Simulation summary

Cs$_{2}$TiCl$_{4}$IBr in I4mm
functional: MACE-MPA-0 (machine-learned potential)
Voigt–Reuss–Hill shear modulus: 4.28 GPa
Young's modulus E in the Hill approximation: 10.38 GPa
second-order elastic constant C$_{11}$: 14.96 GPa
second-order elastic constant C$_{12}$: 4.98 GPa
second-order elastic constant C$_{13}$: 2.92 GPa
second-order elastic constant C$_{33}$: 7.07 GPa

YLuSb in P4/nmm, cell parameters taken from YScSb
functional: PET-MAD-S 1.6 (machine-learned potential)
Voigt–Reuss–Hill shear modulus: 36.62 GPa
Young's modulus E in the Hill approximation: 94.53 GPa
second-order elastic constant C$_{11}$: 100.7 GPa
second-order elastic constant C$_{12}$: 74.85 GPa
second-order elastic constant C$_{13}$: 39.25 GPa
second-order elastic constant C$_{33}$: 173.5 GPa

Cs$_{2}$MgClI$_{3}$ in Immm
functional: r2SCAN
Voigt–Reuss–Hill shear modulus: 5.89 GPa
Young's modulus E in the Hill approximation: 15.70 GPa
Voigt-Reuss-Hill Poisson ratio ν$_{VRH}$: 0.333
longitudinal wave velocity of the polycrystalline aggregate: 2.426 km/s
isotropic aggregate V$_{S}$: 1.213 km/s

Sr2CdZnO2Se2 in P3m1
functional: MACE-MPA-0 (machine-learned potential)
Voigt–Reuss–Hill shear modulus: 21.11 GPa
Young's modulus E in the Hill approximation: 55.26 GPa
second-order elastic constant C$_{11}$: 84.97 GPa
second-order elastic constant C$_{12}$: 37.01 GPa
second-order elastic constant C$_{13}$: 32.13 GPa
second-order elastic constant C$_{33}$: 65.55 GPa

Rb2SrZn2S4 in C2/m
functional: PBEsol
Voigt–Reuss–Hill shear modulus: 16.81 GPa
Young's modulus E in the Hill approximation: 41.86 GPa
Voigt-Reuss-Hill Poisson ratio ν$_{VRH}$: 0.245
longitudinal wave velocity of the polycrystalline aggregate: 3.663 km/s
isotropic aggregate V$_{S}$: 2.128 km/s

Al$_{3}$B$_{4}$P$_{5}$As$_{2}$ in Imm2
functional: PET-OMAD-S+D3(BJ) (machine-learned potential)
Voigt–Reuss–Hill shear modulus: 68.84 GPa
Young's modulus E in the Hill approximation: 173.1 GPa
Voigt-Reuss-Hill Poisson ratio ν$_{VRH}$: 0.257
Vickers hardness (empirical model): 10.39 GPa
longitudinal wave velocity of the polycrystalline aggregate: 7.933 km/s
isotropic aggregate V$_{S}$: 4.536 km/s

Ti$_{3}$MnPt$_{12}$ in Im$\bar{3}$m
functional: MACE-MPA-0 (machine-learned potential)
Voigt–Reuss–Hill shear modulus: 105.9 GPa
Young's modulus E in the Hill approximation: 277.5 GPa
second-order elastic constant C$_{11}$: 353.9 GPa
second-order elastic constant C$_{12}$: 189.4 GPa
second-order elastic constant C$_{44}$: 125.3 GPa
Voigt-Reuss-Hill Poisson ratio ν$_{VRH}$: 0.311

NbIr$_{2}$ in P6/mmm
functional: MACE-MPA-0 (machine-learned potential)
Voigt–Reuss–Hill shear modulus: 57.85 GPa
Young's modulus E in the Hill approximation: 162.4 GPa
second-order elastic constant C$_{11}$: 450.4 GPa
second-order elastic constant C$_{12}$: 321.1 GPa
second-order elastic constant C$_{13}$: 161.5 GPa
second-order elastic constant C$_{33}$: 394.8 GPa

Sn$_{2}$Ge$_{3}$SSe$_{4}$ in R3m
functional: MACE-MPA-0 (machine-learned potential)
Voigt–Reuss–Hill shear modulus: 13.02 GPa
Young's modulus E in the Hill approximation: 33.71 GPa
second-order elastic constant C$_{11}$: 69.47 GPa
second-order elastic constant C$_{12}$: 22.95 GPa
second-order elastic constant C$_{13}$: 22.39 GPa
second-order elastic constant C$_{33}$: 21.91 GPa

Mg2Zn3S2Te3 in R3m
functional: PET-MAD-S 1.6 (machine-learned potential)
Voigt–Reuss–Hill shear modulus: 18.17 GPa
Young's modulus E in the Hill approximation: 48.49 GPa
second-order elastic constant C$_{11}$: 80.03 GPa
second-order elastic constant C$_{12}$: 32.60 GPa
second-order elastic constant C$_{13}$: 30.63 GPa
second-order elastic constant C$_{33}$: 92.45 GPa

MoInO$_{4}$ in Cmmm
functional: MACE-MPA-0 (machine-learned potential)
Voigt–Reuss–Hill shear modulus: 70.01 GPa
Young's modulus E in the Hill approximation: 185.4 GPa
Voigt-Reuss-Hill Poisson ratio ν$_{VRH}$: 0.324
longitudinal wave velocity of the polycrystalline aggregate: 6.696 km/s
isotropic aggregate V$_{S}$: 3.413 km/s
θ$_{D}$ from the mean sound velocity: 488.6 K

CdCoF5 in Immm
functional: SevenNet-l3i5 (machine-learned potential)
Voigt–Reuss–Hill shear modulus: 24.33 GPa
Young's modulus E in the Hill approximation: 64.47 GPa
Voigt-Reuss-Hill Poisson ratio ν$_{VRH}$: 0.325
longitudinal wave velocity of the polycrystalline aggregate: 4.644 km/s
isotropic aggregate V$_{S}$: 2.365 km/s
θ$_{D}$ from the mean sound velocity: 323.4 K

Cu2ZnSiS2Te2 in C2
functional: PET-MAD-S 1.6 (machine-learned potential)
Voigt–Reuss–Hill shear modulus: 30.89 GPa
Young's modulus E in the Hill approximation: 80.20 GPa
Voigt-Reuss-Hill Poisson ratio ν$_{VRH}$: 0.298
longitudinal wave velocity of the polycrystalline aggregate: 4.578 km/s
isotropic aggregate V$_{S}$: 2.455 km/s
θ$_{D}$ from the mean sound velocity: 291.9 K

UAgSn in P63/mmc
functional: SevenNet-l3i5 (machine-learned potential)
Voigt–Reuss–Hill shear modulus: 40.06 GPa
Young's modulus E in the Hill approximation: 100.9 GPa
second-order elastic constant C$_{11}$: 130.4 GPa
second-order elastic constant C$_{12}$: 58.02 GPa
second-order elastic constant C$_{13}$: 36.75 GPa
second-order elastic constant C$_{33}$: 112.5 GPa

HfPd$_{8}$ in I4/mmm
functional: MACE-MPA-0 (machine-learned potential)
Voigt–Reuss–Hill shear modulus: 54.81 GPa
Young's modulus E in the Hill approximation: 147.3 GPa
second-order elastic constant C$_{11}$: 248.7 GPa
second-order elastic constant C$_{12}$: 90.23 GPa
second-order elastic constant C$_{13}$: 135.9 GPa
second-order elastic constant C$_{33}$: 194.8 GPa

V$_{2}$Al in Fmmm
functional: PET-OMat-S (machine-learned potential)
Voigt–Reuss–Hill shear modulus: 45.19 GPa
Young's modulus E in the Hill approximation: 123.2 GPa
structural energy difference relative to the I4/mmm form: 50.44 meV per atom
Voigt-Reuss-Hill Poisson ratio ν$_{VRH}$: 0.364
longitudinal wave velocity of the polycrystalline aggregate: 6.450 km/s
isotropic aggregate V$_{S}$: 2.984 km/s